BaSr5TiO8 in P1 (close pair) was studied in WC, where its calculated largest eigenvalue gap in the neighborhood of the Fermi level equals 2.856 eV and its calculated HOMO-LUMO energy gap ΔEHL equals 2.856 eV. Within r2SCAN+D3(BJ), a sheet of Sb2AsSe2 in C2/m (2 layers) is found to have an EA of 3.83 eV. Within HSE03, the HfFeIrGa(110) surface in F-43m (film thickness 6.5 Å) is found to have a largest local magnetic moment (spin contribution) of 2.785 μ_B. A neutral Rb interstitial in Rb2GeF6 in P63mc (36-atom cell, from the pure elements) was studied in r2SCAN+D3(BJ)-ATM (remark: doubtful: it includes the strain energy of another functional's geometry), where its ΔEf equals 1.44 eV. the Y2PdAs2(10-10) surface in P6_3mc (film thickness 7.4 Å) was studied in r2SCAN+D3(BJ), where its surface energy per unit area equals 1.79 J m⁻². A (110) film of Y3Zn2Ga (about 8 Å thick, with Al for the outermost Ga) was studied in PBEsol, where its mean nearest-neighbour distance equals 2.989 Å, its height difference Δz between the highest and lowest atoms equals 5.133 Å and its minimum distance d_min from a substitution site to any atom in the rest of the slab equals 3.066 Å. Within HSE06, Hf2ZrTiPd4Ge8 in I4mm is found to have a mean density of states in a window of roughly ±0.4 eV centred on EF of 0.428 states/eV per atom and an enthalpy of mixing ΔH_mix from the P4mm end members HfTiPd2Ge4 and HfZrPd2Ge4 of 6.954 meV per atom. Within r²SCAN, Y3AgZn2 in P4/mmm is found to have a reflectance at 589 nm of 55.15 %, a RI at 589 nm of 2.550, a k at 589 nm of 3.185, a RI at 193 nm of 1.560 and a k at 193 nm of 1.922. A neutral N vacancy (site 5 of 5) in In2B3N5 in Cm (30-atom cell, from the pure elements) was studied in LDA (remark: doubtful: it includes the strain energy of another functional's geometry), where its ΔEf equals 5.40 eV. Within TM, a neutral C interstitial in LaZnAl in C2/m (24-atom cell) is found to have a mean density of states in a window of roughly ±0.4 eV centred on EF of 0.552 states/eV per atom. The neutral Sr self-interstitial in Ba2Sr2Cu in P4/mmm (30-atom cell, μi = μi(pure element)) was studied in MACE-MPA-0 (machine-learned potential) (remark: doubtful: the cell, or its vacuum, may be too small for this result), where its ΔEf equals 0.06 eV. Fe5Co3NiPd in Cm was studied in PBEsol, where its calculated energy gap equals 0.00 eV. An Al atom occupying a Ni lattice site in PtPdNi2Si2 in P4mm (1 out of 8) was studied in r²SCAN, where its mean density of states in a window of roughly ±0.4 eV centred on EF equals 0.343 states/eV per atom. Within LDA, the LaAgSeTe(11-20) surface in R-3m (film thickness 9.5 Å) is found to have a valence band maximum below the vacuum level of 4.87 eV. The (110) surface of ScHfIrPd in F-43m (9.2 Å film) was studied in MVS (remark: doubtful), where its mean density of states in a window of roughly ±0.2 eV centred on EF equals 0.553 states/eV per atom. A neutral I vacancy (2-fold site) in Zn3PBrI2 in Pm (28-atom cell) was studied in HSE06, where its calculated largest eigenvalue gap in the neighborhood of the Fermi level equals 1.434 eV, its calculated HOMO-LUMO energy gap ΔEHL equals 0.885 eV, its total spin magnetic moment of the cell equals 1 μ_B and its largest local magnetic moment (spin contribution) equals 0.246 μ_B.